| Formula | Space group | Functional | Remark | Energy of mixing ΔE_mix (reference states: NiB and CoB, both in space group Cmcm) [meV atom⁻¹] |
|---|---|---|---|---|
| CoNiB2 | Pm | mBEEF | doubtful: it includes the strain energy of another functional's geometry | 9.399 |